Relaxed structures from a DFT study of these cases:
- N on O's site with added H near the interface of amorphous Al2O3 on ZnO(11-20)
- N on O's site near the interface of amorphous Al2O3 on ZnO(11-20)

They can include metastable forms and reference structures, such as a clean host or a free molecule. Learned potentials proposed many of the starting structures, and made any amorphous part.

A periodic cell (Al50NO138Zn64, charge +4, net moment 1 μB), relaxed in HSE06:
253
Lattice="11.2082 0 0 0 10.4233 0 0 0 24.4161" pbc="T T T"
Zn 7.586 2.429 0.297
O 3.938 7.161 0.49
O 9.618 1.746 0.574
Zn 3.816 5.165 0.59
O 7.559 10.07 0.575
Zn 9.564 10.194 0.563
O 1.866 4.623 0.745
Zn 1.986 7.918 0.744
O 3.784 2.088 0.832
Zn 1.864 2.621 0.775
O 9.464 7.265 0.81
Zn 7.641 7.953 0.791
O 1.995 9.815 0.791
Zn 3.735 0.08 0.888
Zn 9.427 5.262 0.89
O 7.658 4.43 1.009
O 6.715 2.064 2.206
Zn 4.797 7.818 2.218
Zn 6.7 0.098 2.286
Zn 10.344 2.503 2.261
O 4.713 4.643 2.282
O 6.673 7.215 2.328
O 4.854 9.799 2.313
O 10.369 9.772 2.325
Zn 1.026 10.394 2.323
O 1.024 1.961 2.367
Zn 4.862 2.67 2.381
O 10.397 4.507 2.369
Zn 1.037 5.228 2.448
Zn 6.542 5.275 2.4
O 1.107 7.177 2.409
Zn 10.471 7.818 2.407
O 3.888 1.966 3.946
O 9.454 1.956 3.931
Zn 7.597 2.597 3.871
O 7.573 4.582 3.924
Zn 3.832 5.221 3.947
O 3.897 7.196 3.881
O 7.598 9.784 3.886
Zn 3.872 10.404 3.909
Zn 9.464 10.401 3.934
Zn 2.004 2.561 3.958
O 1.996 4.541 4
Zn 9.458 5.167 3.987
O 9.471 7.144 3.978
Zn 2.028 7.828 3.993
Zn 7.616 7.806 3.951
O 2.003 9.798 3.973
O 6.684 1.95 5.538
Zn 10.405 2.56 5.536
Zn 4.814 7.785 5.513
O 4.818 9.764 5.524
Zn 1.024 10.392 5.543
Zn 6.678 10.395 5.484
O 1.063 1.943 5.588
Zn 4.814 2.587 5.554
O 10.401 4.537 5.596
O 4.797 4.566 5.558
Zn 1.058 5.171 5.6
Zn 6.662 5.189 5.554
O 1.074 7.149 5.6
O 6.681 7.166 5.58
Zn 10.414 7.772 5.573
O 10.373 9.754 5.584
Zn 3.789 10.396 7.035
Zn 7.641 2.571 7.126
O 3.882 1.945 7.196
O 9.491 1.921 7.198
Zn 2.003 2.573 7.176
O 2.002 4.544 7.227
O 7.618 4.536 7.155
Zn 3.862 5.173 7.169
Zn 9.493 5.153 7.215
O 3.884 7.15 7.16
O 9.488 7.136 7.216
Zn 7.626 7.747 7.183
Zn 2.011 7.761 7.195
O 1.954 9.743 7.176
O 7.604 9.735 7.155
Zn 9.47 10.374 7.202
Zn 6.509 0.036 8.519
Zn 4.827 7.751 8.747
O 4.719 9.743 8.671
O 1.102 1.92 8.841
O 6.705 1.928 8.808
Zn 10.434 2.544 8.783
Zn 4.835 2.602 8.771
O 4.802 4.557 8.826
Zn 6.681 5.116 8.751
Zn 1.083 5.157 8.84
Zn 10.443 7.733 8.794
Zn 1.045 10.367 8.763
O 10.425 4.512 8.852
O 1.107 7.143 8.867
O 6.699 7.113 8.851
O 10.369 9.724 8.885
Zn 3.738 0.083 10.129
O 9.521 1.821 10.445
Zn 7.657 2.501 10.419
Zn 2.079 2.607 10.385
O 7.636 4.498 10.355
O 3.966 7.14 10.432
O 9.546 7.103 10.442
Zn 2.09 7.751 10.424
O 2.014 9.727 10.385
O 3.978 1.961 10.461
O 2.019 4.573 10.48
Zn 3.894 5.12 10.461
Zn 9.532 5.067 10.506
Zn 7.662 7.432 10.482
N 6.807 9.492 10.461
Zn 9.891 10.362 10.618
O 5.79 9.566 11.189
O 1.24 1.808 12.023
Zn 10.564 2.428 12.004
O 10.55 4.379 12.082
Zn 6.782 5.009 12.069
Zn 4.916 7.4 12.064
Zn 10.504 7.626 12.086
O 6.786 1.89 12.171
Zn 4.853 2.542 12.174
O 4.868 4.573 12.17
Zn 1.159 5.174 12.217
O 1.272 7.227 12.231
O 10.595 9.613 12.243
Zn 1.298 10.248 12.164
O 6.785 7.034 12.278
Zn 6.637 0.036 12.799
O 8.08 4.178 13.145
O 8.115 9.285 13.139
O 2.886 9.437 13.148
O 9.292 6.538 13.207
O 2.465 4.212 13.333
O 9.349 1.534 13.438
O 3.621 1.666 13.439
Al 2.076 2.501 13.477
Al 7.848 2.528 13.535
O 3.784 6.801 13.479
Al 7.935 7.576 13.599
Al 2.352 7.813 13.562
Al 9.73 4.857 13.674
Al 3.955 5.045 13.763
Al 9.632 9.968 13.94
Al 3.756 0.113 14.242
O 0.628 2.88 14.365
O 0.252 5.555 14.357
O 5.501 10.187 14.381
O 11.183 0.29 14.62
O 9.969 8.371 14.835
O 6.838 2.035 14.872
Al 10.446 1.966 14.868
O 4.911 4.141 14.907
O 1.403 8.176 15.046
O 9.543 3.679 15.062
Al 11.185 7.093 15.151
O 7.548 7.378 15.326
Al 1.303 4.322 15.365
Al 6.813 0.344 15.487
O 8.561 10.403 15.518
O 2.817 5.522 15.631
O 2.631 0.276 15.651
Al 1.022 9.859 15.743
O 2.462 2.998 16.018
Al 6.171 3.254 16.002
Al 3.786 4.117 16.348
O 6.875 4.897 16.263
O 4.994 7.743 16.333
Al 9.004 7.827 16.294
Al 6.347 6.577 16.433
O 10.155 1.825 16.61
O 10.328 6.691 16.625
Al 9.95 3.58 16.8
O 0.32 4.404 16.86
Al 3.189 1.558 16.975
O 4.698 2.646 16.971
Al 3.478 6.735 16.983
O 6.314 0.101 17.109
Al 9.469 0.204 17.119
O 11.151 9.772 17.212
O 7.304 2.779 17.368
O 4.55 5.364 17.488
O 1.759 6.805 17.679
O 8.754 8.843 17.687
Al 5.021 9.107 17.705
O 3.909 0.046 17.867
Al 7.435 4.626 17.935
Al 0.193 5.92 17.977
O 7.245 6.641 17.988
O 9.194 4.466 18.145
Al 7.03 1.304 18.266
O 3.89 7.864 18.424
O 2.136 1.574 18.477
O 8.678 0.766 18.631
O 2.803 4.134 18.884
Al 7.626 8.132 18.892
Al 11.127 9.06 18.88
Al 1.328 3.058 19.131
Al 4.515 4.512 19.072
O 10.72 7.333 19.101
Al 2.355 7.632 19.137
Al 2.833 0.128 19.245
O 6.273 4.204 19.236
O 6.161 9.119 19.162
O 1.65 9.229 19.309
O 10.863 2.404 19.353
O 0.399 4.758 19.381
Al 9.984 3.967 19.725
O 6.293 1.5 19.935
Al 9.687 1.293 20.099
O 10.401 9.984 20.199
O 8.655 2.812 20.329
Al 6.976 3.156 20.516
O 2.173 6.626 20.477
O 8.188 7.741 20.504
Al 5.739 10.275 20.47
Al 9.833 6.972 20.611
Al 2.346 4.806 20.693
O 3.936 10.315 20.668
O 4.201 4.727 20.804
O 1.755 3.062 20.893
O 9.493 5.251 20.871
O 6.892 4.4 21.795
O 11.035 7.609 21.76
O 6.66 9.645 21.833
O 1.379 0.186 22.021
O 10.115 1.216 21.983
Al 10.873 9.977 21.964
Al 5.297 5.09 22.108
O 5.46 6.846 22.134
Al 1.611 7.098 22.133
Al 7.103 7.777 22.109
Al 1.646 1.983 22.219
Al 3.132 10.119 22.338
Al 8.651 4.948 22.422
O 1.881 5.285 22.381
O 2.928 8.281 22.515
O 3.299 1.586 22.726
O 8.443 6.747 22.803
O 8.739 3.376 23.214
Al 10.1 2.321 23.371
Al 4.568 7.922 23.382
O 10.163 9.22 23.416
O 0.658 2.774 23.506
O 4.69 4.171 23.521
Al 10.237 7.361 23.517
O 6.125 1.547 23.626
O 10.325 5.316 23.56
O 4.514 9.804 23.554
Al 6.352 10.138 23.587
Al 4.567 2.394 23.664
Al 0.869 5.097 23.759
O 6.385 8.245 23.8
O 0.872 6.99 23.901

A periodic cell (Al50HNO138Zn64, charge +1, net moment 1 μB), relaxed in r2SCAN:
254
Lattice="11.2082 0 0 0 10.4233 0 0 0 24.4161" pbc="T T T"
Zn 7.513 2.719 0.247
O 3.932 7.178 0.516
O 9.677 1.748 0.59
Zn 3.817 5.178 0.611
O 7.554 10.068 0.6
Zn 9.547 10.217 0.593
O 7.538 4.625 0.706
O 3.772 2.098 0.846
Zn 1.854 2.634 0.792
O 1.858 4.633 0.755
O 9.46 7.294 0.845
Zn 1.978 7.928 0.769
Zn 7.626 7.949 0.821
O 1.987 9.828 0.815
Zn 3.732 0.091 0.927
Zn 9.296 5.261 0.936
O 6.712 2.101 2.194
Zn 6.623 5.232 2.248
Zn 4.813 7.827 2.249
Zn 6.719 0.147 2.304
Zn 10.333 2.541 2.254
O 4.718 4.671 2.285
O 4.866 9.817 2.336
O 1.027 1.984 2.392
Zn 4.872 2.705 2.39
O 10.398 4.537 2.373
O 1.114 7.199 2.436
O 6.671 7.228 2.365
Zn 10.469 7.832 2.432
O 10.368 9.789 2.356
Zn 1.017 10.42 2.351
Zn 1.026 5.247 2.462
Zn 7.603 2.648 3.847
Zn 3.888 0.007 3.942
O 3.895 1.991 3.946
O 9.462 1.986 3.935
O 7.573 4.621 3.915
Zn 3.859 5.253 3.946
O 3.901 7.229 3.909
O 7.598 9.816 3.918
Zn 9.465 0.01 3.965
Zn 2.015 2.592 3.979
O 2.014 4.572 4.005
Zn 9.449 5.191 3.987
O 9.475 7.172 4.007
Zn 7.612 7.831 3.97
Zn 2.035 7.859 4.023
O 2.012 9.829 3.991
Zn 6.692 0.002 5.546
O 6.703 1.981 5.513
Zn 10.419 2.59 5.54
Zn 6.68 5.236 5.527
Zn 4.827 7.823 5.543
O 4.829 9.797 5.55
O 1.079 1.971 5.604
Zn 4.837 2.618 5.551
O 4.814 4.599 5.555
O 10.418 4.568 5.589
Zn 1.072 5.2 5.611
O 1.089 7.179 5.627
O 6.697 7.212 5.618
Zn 10.425 7.802 5.599
O 10.396 9.783 5.596
Zn 1.055 10.419 5.59
Zn 7.668 2.588 7.103
O 7.648 4.564 7.12
Zn 3.858 10.408 7.131
O 9.518 1.934 7.187
O 3.901 1.963 7.161
Zn 2.029 2.583 7.209
O 2.023 4.56 7.218
Zn 3.873 5.21 7.164
Zn 9.515 5.191 7.217
O 3.91 7.185 7.183
O 9.496 7.172 7.232
Zn 2.032 7.792 7.237
Zn 7.633 7.808 7.234
O 2 9.769 7.199
O 7.608 9.795 7.206
Zn 9.498 10.38 7.239
Zn 6.659 5.101 8.683
O 4.828 9.774 8.724
Zn 6.64 0.074 8.772
O 6.738 2.046 8.778
Zn 10.486 2.517 8.784
Zn 4.835 2.587 8.759
O 10.464 4.496 8.803
O 4.801 4.56 8.794
Zn 4.859 7.798 8.792
Zn 10.463 7.771 8.825
Zn 1.096 10.383 8.826
O 1.153 1.937 8.867
Zn 1.117 5.148 8.854
O 1.119 7.131 8.871
O 6.724 7.121 8.881
O 10.431 9.752 8.88
H 7.762 8.924 10.05
N 7.713 9.91 10.32
Zn 3.877 10.377 10.329
O 3.98 1.932 10.387
Zn 7.734 2.566 10.381
O 7.658 4.639 10.351
Zn 3.891 5.146 10.427
O 9.599 7.004 10.419
O 3.953 7.122 10.409
O 2.04 9.706 10.395
O 9.602 1.917 10.456
Zn 2.107 2.543 10.491
O 2.028 4.534 10.487
Zn 9.65 4.972 10.503
Zn 7.684 6.928 10.544
Zn 2.078 7.743 10.463
Zn 9.618 10.332 10.604
O 4.931 9.712 11.857
O 6.802 1.832 12.03
Zn 10.683 2.349 12.047
Zn 4.864 7.721 12.043
Zn 4.88 2.469 12.056
O 10.565 4.318 12.103
O 4.856 4.487 12.08
Zn 6.73 4.956 12.129
Zn 10.47 7.601 12.079
Zn 6.79 10.207 12.15
O 1.345 1.766 12.157
Zn 1.18 5.09 12.231
O 1.226 7.147 12.238
O 10.561 9.586 12.203
Zn 1.23 10.226 12.153
O 6.697 6.981 12.281
O 8.053 4.081 13.119
O 8.114 9.206 13.11
O 9.214 6.466 13.156
O 2.706 9.387 13.195
O 9.323 1.492 13.411
O 3.762 1.588 13.385
Al 7.784 2.407 13.429
O 2.464 4.152 13.397
O 3.761 6.768 13.397
Al 4.183 10.308 13.47
Al 3.989 5.014 13.611
Al 7.867 7.521 13.581
Al 2.299 7.745 13.583
Al 9.689 4.803 13.662
Al 2.204 2.373 13.795
Al 9.612 9.915 13.898
O 5.662 9.986 14.305
O 0.573 2.849 14.362
O 0.207 5.536 14.357
O 11.112 0.235 14.614
O 6.803 1.996 14.818
O 4.931 4.214 14.85
O 9.919 8.294 14.811
Al 10.4 1.921 14.857
O 9.525 3.683 15.09
O 1.37 8.116 15.088
Al 11.157 7.062 15.169
Al 1.278 4.329 15.304
O 7.503 7.307 15.318
Al 6.811 0.27 15.378
O 8.563 10.363 15.488
O 2.45 0.368 15.695
O 2.744 5.538 15.695
Al 1.008 9.853 15.725
O 2.527 2.974 15.76
Al 6.173 3.217 15.952
Al 3.789 4.144 16.262
O 6.881 4.852 16.251
O 4.963 7.724 16.31
Al 8.956 7.766 16.275
Al 6.282 6.514 16.429
O 10.135 1.793 16.614
O 10.298 6.643 16.645
Al 9.973 3.552 16.802
Al 3.176 1.498 16.86
O 4.664 2.673 16.921
O 0.366 4.352 16.884
O 6.319 0.075 17.041
Al 3.436 6.743 16.974
Al 9.445 0.156 17.09
O 11.1 9.717 17.208
O 7.286 2.742 17.352
O 4.565 5.38 17.451
Al 5.022 9.118 17.632
O 1.728 6.821 17.725
O 8.698 8.797 17.657
O 3.929 0.058 17.852
Al 7.434 4.574 17.917
Al 0.18 5.908 17.995
O 7.205 6.595 17.987
Al 7.016 1.257 18.227
O 9.201 4.436 18.154
O 2.149 1.609 18.421
O 3.888 7.877 18.413
O 8.665 0.725 18.619
O 2.784 4.167 18.851
Al 7.588 8.097 18.87
Al 11.115 9.034 18.871
Al 4.507 4.514 19.038
Al 1.324 3.059 19.099
O 10.682 7.313 19.127
O 6.145 9.119 19.135
Al 2.83 0.157 19.203
O 6.263 4.183 19.227
Al 2.365 7.66 19.152
O 1.641 9.254 19.307
O 10.863 2.393 19.36
O 0.395 4.757 19.417
Al 9.968 3.955 19.756
O 6.277 1.484 19.911
Al 9.679 1.266 20.084
O 10.388 9.955 20.194
O 8.638 2.782 20.307
Al 5.724 10.267 20.449
Al 6.964 3.141 20.519
O 2.175 6.654 20.493
O 8.149 7.738 20.494
Al 9.794 6.968 20.65
Al 2.315 4.818 20.671
O 3.918 10.316 20.657
O 4.184 4.748 20.78
O 1.776 3.046 20.867
O 9.471 5.237 20.912
O 6.868 4.39 21.804
O 11.028 7.644 21.773
O 6.641 9.662 21.837
O 1.378 0.175 22.029
O 10.133 1.184 21.972
Al 10.875 9.937 21.964
Al 5.276 5.093 22.105
O 5.45 6.854 22.142
Al 7.097 7.794 22.116
Al 1.644 1.982 22.207
Al 1.597 7.103 22.151
Al 3.134 10.123 22.34
O 1.82 5.278 22.367
Al 8.638 4.949 22.509
O 2.925 8.284 22.538
O 3.296 1.587 22.725
O 8.472 6.8 22.784
O 8.77 3.305 23.113
Al 10.11 2.276 23.372
Al 4.572 7.933 23.407
O 10.161 9.231 23.449
O 0.667 2.788 23.496
O 4.617 4.184 23.503
O 6.119 1.584 23.632
O 10.289 5.326 23.599
Al 10.218 7.369 23.558
O 4.511 9.82 23.575
Al 6.356 10.173 23.608
Al 4.549 2.407 23.672
Al 0.832 5.08 23.772
O 6.385 8.258 23.81
O 0.867 6.992 23.92

A periodic cell (Al50HNO138Zn64, charge +1, net moment 1 μB), relaxed in r2SCAN:
254
Lattice="11.2082 0 0 0 10.4233 0 0 0 24.4161" pbc="T T T"
Zn 7.524 2.703 0.252
O 3.932 7.164 0.515
O 9.646 1.738 0.588
Zn 3.815 5.163 0.627
O 7.551 10.058 0.6
Zn 9.542 10.205 0.597
O 7.537 4.612 0.698
Zn 1.846 2.62 0.791
O 1.853 4.627 0.761
O 9.456 7.288 0.845
Zn 1.984 7.92 0.781
Zn 7.621 7.941 0.827
O 1.989 9.819 0.815
Zn 3.734 0.078 0.947
O 3.767 2.084 0.853
Zn 9.291 5.255 0.938
O 6.7 2.084 2.188
Zn 6.618 5.202 2.247
Zn 6.713 0.132 2.303
Zn 10.323 2.521 2.251
O 4.711 4.646 2.296
Zn 4.81 7.805 2.254
O 10.371 9.771 2.349
O 1.016 1.966 2.387
Zn 4.861 2.681 2.408
O 10.39 4.518 2.369
O 1.108 7.177 2.431
O 6.663 7.199 2.353
Zn 10.465 7.816 2.435
O 4.862 9.794 2.354
Zn 1.019 10.402 2.358
Zn 1.016 5.224 2.473
Zn 7.589 2.618 3.847
O 9.447 1.954 3.922
O 7.561 4.589 3.915
O 3.892 7.198 3.903
O 7.594 9.779 3.894
O 3.883 1.955 3.96
Zn 2.008 2.565 3.97
O 2.005 4.543 4.008
Zn 3.854 5.221 3.96
Zn 9.434 5.161 3.986
O 9.466 7.142 3.996
Zn 2.029 7.83 4.02
Zn 7.601 7.795 3.963
O 2.016 9.798 3.994
Zn 3.89 10.395 3.971
Zn 9.459 10.401 3.961
O 6.677 1.936 5.494
Zn 10.402 2.556 5.525
Zn 6.66 5.177 5.538
Zn 4.815 7.781 5.541
Zn 6.679 10.382 5.522
O 1.065 1.934 5.585
Zn 4.817 2.562 5.58
O 4.792 4.54 5.564
O 10.406 4.533 5.583
Zn 1.057 5.171 5.611
O 1.078 7.148 5.614
O 6.673 7.153 5.588
Zn 10.413 7.768 5.591
O 10.421 9.747 5.572
O 4.808 9.758 5.601
Zn 1.072 10.383 5.6
Zn 7.621 2.53 7.104
O 7.618 4.5 7.127
O 3.871 7.104 7.148
O 7.656 9.716 7.1
O 3.88 1.914 7.208
O 9.486 1.899 7.158
Zn 2.012 2.559 7.173
O 1.995 4.53 7.227
Zn 3.867 5.12 7.19
Zn 9.478 5.143 7.206
O 9.492 7.121 7.212
Zn 7.621 7.737 7.203
Zn 2.014 7.757 7.221
O 2.003 9.737 7.236
Zn 9.518 10.345 7.207
Zn 3.849 10.376 7.191
O 6.687 1.886 8.741
Zn 10.427 2.519 8.749
Zn 6.681 5.061 8.744
O 4.952 9.608 8.692
O 1.096 1.917 8.804
Zn 4.825 2.487 8.829
O 4.794 4.475 8.824
O 10.424 4.49 8.816
Zn 1.062 5.165 8.835
O 6.723 7.028 8.831
Zn 4.856 7.579 8.751
Zn 10.417 7.747 8.818
Zn 6.863 10.336 8.762
Zn 1.071 10.365 8.844
O 1.087 7.142 8.86
O 10.412 9.726 8.873
H 4.893 9.677 9.683
Zn 7.658 2.461 10.334
Zn 2.039 2.628 10.336
O 7.634 4.435 10.326
N 7.718 9.626 10.323
O 9.535 1.848 10.384
O 9.532 7.023 10.418
O 3.898 7.056 10.379
Zn 7.649 7.693 10.449
Zn 2.075 7.762 10.419
O 3.903 1.974 10.507
O 1.976 4.579 10.48
Zn 9.502 5.046 10.463
Zn 3.882 5.088 10.454
O 1.922 9.728 10.491
Zn 9.518 10.281 10.566
Zn 3.525 0.162 11.131
O 5.086 9.556 11.386
Zn 10.516 2.426 11.931
O 1.19 1.81 11.986
O 6.769 1.812 12.046
Zn 6.798 5.067 11.995
Zn 4.874 7.726 11.984
O 10.509 4.378 12.081
O 4.892 4.53 12.114
Zn 10.421 7.603 12.053
Zn 6.723 10.2 12.089
Zn 4.905 2.529 12.157
Zn 1.114 5.194 12.211
O 6.721 7.033 12.248
O 1.204 7.232 12.228
O 10.416 9.58 12.245
Zn 1.019 10.239 12.22
O 8.014 4.129 13.134
O 9.218 6.535 13.237
O 2.719 9.502 13.159
O 2.469 4.235 13.304
O 7.961 9.305 13.276
O 9.324 1.544 13.408
O 3.58 1.649 13.367
Al 7.765 2.443 13.411
Al 2.051 2.525 13.399
O 3.769 6.832 13.377
Al 2.32 7.819 13.527
Al 3.996 5.073 13.633
Al 7.819 7.562 13.579
Al 9.655 4.843 13.655
Al 9.558 9.96 13.928
Al 3.728 0.109 14.233
O 0.239 5.55 14.347
O 0.644 2.875 14.367
O 5.391 10.115 14.414
O 11.16 0.287 14.57
O 6.799 1.999 14.799
Al 10.425 1.981 14.829
O 9.965 8.38 14.843
O 4.903 4.185 14.852
O 9.552 3.704 15.071
Al 11.169 7.089 15.131
O 1.399 8.164 15.052
Al 6.768 0.257 15.337
O 7.523 7.359 15.338
Al 1.296 4.333 15.365
O 8.558 10.42 15.517
O 2.784 5.552 15.649
O 2.593 0.303 15.656
Al 0.999 9.863 15.706
Al 6.184 3.227 15.933
O 2.457 3.032 16.045
O 6.86 4.879 16.25
Al 3.799 4.145 16.293
O 4.972 7.726 16.316
Al 8.992 7.82 16.271
Al 6.319 6.556 16.429
O 10.174 1.825 16.59
O 10.323 6.688 16.624
Al 9.952 3.578 16.799
O 4.707 2.653 16.913
O 0.321 4.403 16.881
O 6.325 0.07 17.032
Al 3.182 1.575 16.952
Al 3.45 6.745 16.969
Al 9.459 0.21 17.091
O 11.14 9.769 17.195
O 7.308 2.763 17.331
O 4.535 5.371 17.486
Al 5.032 9.134 17.644
O 1.741 6.81 17.711
O 8.748 8.82 17.681
O 3.921 0.073 17.863
Al 7.42 4.592 17.919
Al 0.174 5.921 17.988
O 7.208 6.615 17.998
Al 7.015 1.274 18.206
O 9.185 4.458 18.155
O 3.883 7.896 18.408
O 2.134 1.585 18.475
O 8.669 0.758 18.609
O 2.788 4.148 18.911
Al 7.609 8.117 18.875
Al 11.107 9.041 18.857
Al 1.317 3.062 19.131
Al 4.503 4.526 19.076
O 10.69 7.316 19.121
Al 2.363 7.644 19.148
O 6.157 9.128 19.137
Al 2.831 0.13 19.234
O 6.259 4.184 19.231
O 1.635 9.236 19.304
O 10.855 2.4 19.355
O 0.387 4.761 19.408
Al 9.965 3.965 19.752
O 6.281 1.49 19.899
Al 9.679 1.274 20.09
O 10.385 9.961 20.179
O 8.64 2.791 20.309
Al 6.967 3.145 20.523
O 2.182 6.643 20.495
O 8.162 7.75 20.496
Al 5.737 10.274 20.454
Al 9.803 6.973 20.649
Al 2.327 4.808 20.704
O 3.93 10.304 20.668
O 4.193 4.745 20.817
O 1.748 3.049 20.901
O 9.476 5.245 20.912
O 6.877 4.39 21.81
O 11.037 7.662 21.765
O 6.649 9.663 21.839
O 1.383 0.157 22.02
O 10.135 1.173 21.966
Al 10.874 9.921 21.954
Al 5.291 5.089 22.135
O 5.46 6.85 22.146
Al 7.103 7.794 22.12
Al 1.639 1.962 22.223
Al 1.603 7.109 22.151
O 1.825 5.287 22.386
Al 3.14 10.116 22.353
Al 8.65 4.948 22.512
O 2.935 8.278 22.538
O 3.297 1.576 22.728
O 8.48 6.801 22.782
O 8.784 3.303 23.106
Al 10.109 2.26 23.374
Al 4.577 7.925 23.413
O 10.153 9.23 23.445
O 0.665 2.741 23.517
O 4.625 4.173 23.522
O 6.121 1.578 23.629
O 10.294 5.33 23.602
Al 10.212 7.374 23.562
O 4.515 9.813 23.587
Al 6.358 10.168 23.612
Al 4.549 2.396 23.683
Al 0.835 5.111 23.792
O 6.389 8.253 23.809
O 0.863 7.007 23.92
